Computed values

With rev-vdW-DF2, we obtain for the Mo(CH2CHCHCH2)2* + O* → Mo(CH2CHCHCH2)* + CH2CHCH(CH2)O* step on the (110) surface of Mo (remark: a lower path, on which other bonds change too, may exist; the barrier may be too low, as DFT didn't follow the whole path; the barrier may be far too high, as the path may not begin at the reactant's lowest pose) a Mo-C distance in the transition state (breaking bond) of 4.27 Å, a C-O distance in the transition state (forming bond) of 1.65 Å, a magnitude of the transition state's imaginary frequency (rigid slab) of 237 cm-1, a net Bader charge on the adsorbate in the transition state of -2.21 e and a zero-point correction to the forward barrier of 0.04 eV.